According to LDA, hexagonal NbSnS4 (P-6m2) has a density of states within about 0.2 eV of the Fermi energy of 0.588 states/eV per atom, a shear modulus (VRH average) of 17.81 GPa, a Hill Young's modulus EH of 48.58 GPa, a C11 of 166.7 GPa, a C12 of 52.34 GPa and a C13 of 23.49 GPa.
According to GGA-PBE, orthorhombic AuGa3 (Amm2) (+4.5% biaxial strain in the (001) plane) has a density of states within about 0.2 eV of the Fermi energy of 0.373 states/eV per atom.
At the PW91 level, half-Heusler MgCuBi (F-43m) (+2.25% biaxial strain in the (110) plane, other dimensions held) shows a density of states within about 0.2 eV of the Fermi energy of 0.207 states/eV per atom and a mean Fermi speed of 7.501 10⁵ m/s.
At the LDA level, orthorhombic PbTaNb2O6 (Amm2) (remark: doubtful) shows a density of states within about 0.2 eV of the Fermi energy of 0.340 states/eV per atom.